Al1 Ga2 P3 (P3m1, No. 156), Pb at the Ga position (site 3 of 4), sublattice concentration 1/12 by LDA (remark: doubtful) => cell spin magnetic moment 0.000 Bohr magnetons, highest spin magnetic moment among all atomic sites 0.000 Bohr magnetons
CaIn2As2 (P63/mmc), neutral In-on-Ca antisite, 30-atom cell by AM05 (remark: doubtful) => cell spin magnetic moment 0.000 Bohr magnetons, highest spin magnetic moment among all atomic sites 0.000 Bohr magnetons
Cd2 Mg1 O4 Zn1 (Pm, No. 6), neutral Cd monovacancy (site 2 of 2), 32-atom simulation cell by GGA-PBEsol => cell spin magnetic moment 2 Bohr magnetons, highest spin magnetic moment among all atomic sites 0.260 Bohr magnetons
Ge2 N8 Si3 Sn1 (Pm, No. 6), Al at the Si position (site 2 of 3), sublattice concentration 1/9 by PBE+D3(BJ) (remark: doubtful) => cell spin magnetic moment 0.000 Bohr magnetons, highest spin magnetic moment among all atomic sites 0.000 Bohr magnetons
Ni6MnSe8 (Fm-3m), neutral Se vacancy (6-fold site), 30-atom cell by GGA-PBE (remark: doubtful) => cell spin magnetic moment 4.799 Bohr magnetons
Al1 Ga2 In1 O6 (R3, No. 146), neutral Ga monovacancy (site 2 of 2), 40-atom simulation cell by WC => cell spin magnetic moment 3 Bohr magnetons, highest spin magnetic moment among all atomic sites 0.411 Bohr magnetons
Al3 O6 Sc1 (R3, No. 146), neutral Al monovacancy (site 3 of 3), 40-atom simulation cell by GGA-PBEsol => cell spin magnetic moment 3 Bohr magnetons, highest spin magnetic moment among all atomic sites 0.361 Bohr magnetons
Ge1 O8 Si1 Sn2 (I-4, No. 82), neutral Sn monovacancy (8-fold site), 24-atom simulation cell by SCAN => cell spin magnetic moment 4 Bohr magnetons, highest spin magnetic moment among all atomic sites 0.533 Bohr magnetons
Al2 Ga1 N3 (Cmc21, No. 36), neutral N-on-Al antisite (site 2 of 2), 24-atom simulation cell by PBE+D3(BJ) => cell spin magnetic moment 0.000 Bohr magnetons, highest spin magnetic moment among all atomic sites 0.000 Bohr magnetons
alpha-lead(II) fluoride (Pnma, No. 62), Au at the Pb position, sublattice concentration 1/8 by r²SCAN => cell spin magnetic moment 1 Bohr magnetons, highest spin magnetic moment among all atomic sites 0.641 Bohr magnetons
Hf1 O8 Ti1 Zr2 (I-42m, No. 121), neutral H at an interstitial site, 24-atom simulation cell by GGA-PBE => cell spin magnetic moment 1 Bohr magnetons, highest spin magnetic moment among all atomic sites 0.545 Bohr magnetons
B1 C2 N1 (P2221, No. 17), neutral N monovacancy, biaxial ε_∥ = -0.8% on (010), 64 atoms/cell by GGA-PBE => cell spin magnetic moment 0.999 Bohr magnetons, highest spin magnetic moment among all atomic sites 0.246 Bohr magnetons
In1 N4 Sc2 Y1 (I-4m2, No. 119), C at the N position (next to 2 In, 3 Sc and 1 Y), sublattice concentration 1/16 by GGA-PBE (remark: doubtful) => cell spin magnetic moment 0.478 Bohr magnetons, highest spin magnetic moment among all atomic sites 0.119 Bohr magnetons
La1 Nb2 O8 Y1 (C2, No. 5), H at the O position (site 1 of 4), doped with 12.5% hydrogen by GGA-PBEsol (remark: doubtful: the run may have ended in a false, metastable or unconverged electronic or spin state) => cell spin magnetic moment 0.042 Bohr magnetons, highest spin magnetic moment among all atomic sites 0.020 Bohr magnetons
MgAg6Cl8 (Fm-3m), neutral Ag vacancy, 30-atom cell by GGA-PBEsol (remark: doubtful: the moment doesn't fit the electron count, so bands are partly filled on this k-mesh) => cell spin magnetic moment 0.506 Bohr magnetons, highest spin magnetic moment among all atomic sites 0.027 Bohr magnetons
ordered AlP0.5As0.5 (P3m1, No. 156), Cd at the Al position (site 4 of 6), sublattice concentration 1/24 by LDA (remark: doubtful: the moment doesn't fit the electron count, so bands are partly filled on this k-mesh) => cell spin magnetic moment 0.526 Bohr magnetons, highest spin magnetic moment among all atomic sites 0.043 Bohr magnetons
manganese(II) sulfide (R-3m, No. 166), Ga at the Mn position, sublattice concentration 1/14 by GGA-PBE => cell spin magnetic moment 4.001 Bohr magnetons, highest spin magnetic moment among all atomic sites 4.147 Bohr magnetons
Ge3Si3N8 (P-6), C substituting for N (next to 3 Si), 1 in 16 by GGA-PBEsol (remark: doubtful) => cell spin magnetic moment 0.999 Bohr magnetons
Al1 In2 O6 Sc1 (R3, No. 146), neutral Al monovacancy, 40-atom simulation cell by GGA-PBEsol => cell spin magnetic moment 3 Bohr magnetons, highest spin magnetic moment among all atomic sites 0.321 Bohr magnetons
SnSiC2 (P3m1), Bi substituting for Sn (site 1 of 3), 1 in 9 by mBJ (remark: doubtful) => cell spin magnetic moment 0.125 Bohr magnetons, highest spin magnetic moment among all atomic sites 0.029 Bohr magnetons
CuInSn2P4 (I-4), neutral Sn vacancy (site 1 of 2), 32-atom cell by r²SCAN (remark: doubtful: the moment doesn't fit the electron count, so bands are partly filled on this k-mesh) => cell spin magnetic moment 0.555 Bohr magnetons, highest spin magnetic moment among all atomic sites 0.040 Bohr magnetons
fluorite-type strontium fluoride, neutral Sr monovacancy, 24-atom simulation cell by LDA => cell spin magnetic moment 2 Bohr magnetons, highest spin magnetic moment among all atomic sites 0.173 Bohr magnetons
zinc metasilicate (Imm2, No. 44), N at the O position (site 4 of 4), doped with 8.33% nitrogen by GGA-PBEsol => cell spin magnetic moment 1 Bohr magnetons, highest spin magnetic moment among all atomic sites 0.453 Bohr magnetons
LuScSi2O7 (C2), F substituting for O (site 3 of 4), 1 in 21 by revPBE => cell spin magnetic moment 1 Bohr magnetons, highest spin magnetic moment among all atomic sites 0.312 Bohr magnetons
La5 O9 Y1 (P3m1, No. 156), Ba at the La position (site 4 of 5), sublattice concentration 1/15 by vdW-DF => cell spin magnetic moment 0.927 Bohr magnetons, highest spin magnetic moment among all atomic sites 0.080 Bohr magnetons
As2 Ga3 Sb1 (P3m1, No. 156), neutral Ga monovacancy (site 2 of 6), 36-atom simulation cell by GGA-PBE (remark: doubtful: the moment doesn't fit the electron count, so bands are partly filled on this k-mesh) => cell spin magnetic moment 0.778 Bohr magnetons, highest spin magnetic moment among all atomic sites 0.058 Bohr magnetons
hafnium germanate (Cmmm, No. 65), neutral Hf monovacancy, 48-atom simulation cell by GGA-PBE (remark: doubtful) => cell spin magnetic moment 3.903 Bohr magnetons
rutile TiO2 (P42/mnm), N substituting for O, 1 in 16 by PBE+U => cell spin magnetic moment 1 Bohr magnetons, highest spin magnetic moment among all atomic sites 0.642 Bohr magnetons
Li5 O5 Sb1 (C2/m, No. 12), neutral H at an interstitial site, 44-atom simulation cell by r²SCAN (remark: doubtful: the moment doesn't fit the electron count, so bands are partly filled on this k-mesh) => cell spin magnetic moment 0.885 Bohr magnetons, highest spin magnetic moment among all atomic sites 0.228 Bohr magnetons
brucite-type H2NiO2, Cr at the Ni position, sublattice concentration 1/9 by LDA+U (remark: doubtful: the moment doesn't fit the electron count, so bands are partly filled on this k-mesh) => cell spin magnetic moment 18.9 Bohr magnetons, highest spin magnetic moment among all atomic sites 3.170 Bohr magnetons
B2 Cl1 La1 O4 (P-1, No. 2), N at the O position (site 3 of 4), sublattice concentration 1/16 by MS2 => cell spin magnetic moment 1 Bohr magnetons, highest spin magnetic moment among all atomic sites 0.569 Bohr magnetons
PdF2-type magnesium fluoride, Cu at the Mg position, doped with 25% copper by GGA-PBE => cell spin magnetic moment 1 Bohr magnetons, highest spin magnetic moment among all atomic sites 0.747 Bohr magnetons